Computed values

Formula & Method & Remark & Electron barrier [eV] & Hole barrier [eV] \\
\hline
NiSi contact to Si(100), with segregated Ge & r²SCAN with HSE06 band edges & this method failed its lab check & 0.56 & 0.56 \\